Task: estimate the r2SCAN+U, with HSE06's ε∞ result for Li7W5O16 (P1).
Answer: static dielectric constant 16.2

Task: estimate the r2SCAN, with HSE06's ε∞ result for Co$_2$Ge$_3$O$_8$ (No. 31).
Answer: static dielectric constant 10.4

Task: estimate the r2SCAN+rVV10 result for B3 calcium selenide.
Answer: static dielectric constant 5.9
As measured, CaSe (Fm-3m) has a static permittivity of 7.8.

Task: estimate the HSEsol result for ordered GaSb$_{0.5}$P$_{0.5}$ (No. 115).
Answer: static dielectric constant 13.2

Task: estimate the r2SCAN+D4 result for hexagonal gallium telluride (No. 194).
Answer: static dielectric constant 9.9
In the lab, GaTe (C2/m) shows a static permittivity of 10.6 (in the basal plane).

Q: What does r2SCAN+rVV10 give for magnesium mercury sulfide (Mg$_2$HgS$_3$) (No. 36)?
A: The static dielectric constant is 9.0.

Q: What does r2SCANh give for Sr3WO6 (P21/c)?
A: The static dielectric constant is 20.1.

Q: What does r2SCAN+U, with HSE06's ε∞ give for K$_2$Fe$_2$O(BO$_3$)$_2$ (No. 150)?
A: The static dielectric constant is 7.8.

Q: What does r2SCANh give for lithium orthoantimonate (No. 13)?
A: The static dielectric constant is 12.5.

Q: What does HSEsol give for magnesium aluminum tin arsenide (MgAl$_2$SnAs$_4$) (No. 121)?
A: The static dielectric constant is 10.9.

Task: estimate the r2SCANh result for Bi24B2O39 (P1).
Answer: static dielectric constant 32.4

Task: estimate the r2SCANh result for ZnInAsTe (No. 160).
Answer: static dielectric constant 12.3

Q: What does r2SCAN give for brownmillerite barium indate?
A: The static dielectric constant is 14.3.

Q: What does r2SCAN give for pyrochlore lanthanum hafnate?
A: The static dielectric constant is 26.8.
Measurements on La2Hf2O7 (pyrochlore, Fd-3m) find a static permittivity of 22 (298 K, approximate, 25 nm epitaxial film on Si(001), high frequency, C-V accumulation capacitance).